Computed values

rev-vdW-DF2 run on the reaction Ir(EtCp)(CO)2* → Ir(EtCp)(CO)* + CO* on Ir(111) precovered with 1.9 (EtCp) per nm², 1.61 nm² cell finished: iridium-carbon distance in the activated complex (bond being broken) = 3.37 Å, imaginary frequency of the transition state (magnitude, rigid slab) = 135 1/cm, net Bader charge of the adsorbate at the transition state = -0.66 e, ΔZPE‡ (forward) = -0.02 eV